Task: estimate the HSE06 result for a Ga vacancy with 3 extra H atoms near the Al₂O₃/GaN(0001) interface (Al₂O₃/GaN interface 1, gallium-polar (0001) orientation of the GaN, 3.4 Å into the GaN) (remark: one site in one model; the defect moves or rebonds away from this site; includes a wider rearrangement of the stack; not checked against measurements).
Answer: binding energy (positive if bound) relative to 3 separate atoms of interstitial H 5.1 Å into the GaN (Fermi level at the VBM of GaN) 0.07 eV and binding energy (positive if bound) relative to 3 separate atoms of interstitial H 5.1 Å into the GaN (Fermi level at mid-gap of GaN) 8.85 eV